When the vacancy-Hf pair (v(La)–Hf(La)) in hexagonal La₂O₃ (P-3m1, no. 164) (charge +1, spin 1/2, about C1 symmetry, nucleus: La with 7 O at 2.28 to 2.80 Å, 4.0 Å from the atom with the most spin) is calculated with PBEsol on HSE06 geometries (remark: a lower, rearranged state exists; the isotropic part lacks core polarization), the isotropic hyperfine constant a_iso of ¹³⁹La is -5.10 MHz and the axial component T of the ¹³⁹La A-tensor (A∥ = a_iso + 2T) is 0.96 MHz. When the Y-La pair (Y(Hf)–La(Hf)) in m-HfO₂ (charge -1, spin 1/2, about C1 symmetry, nucleus: La with 7 O at 2.24 to 2.44 Å, part of the defect, 2.3 Å from the atom with the most spin) is calculated with r²SCAN on HSE06 geometries (remark: this charge is never the stable one; the isotropic part lacks core polarization), the isotropic hyperfine constant a_iso of ¹³⁹La is 188 MHz and the axial component T of the ¹³⁹La A-tensor (A∥ = a_iso + 2T) is 57.3 MHz.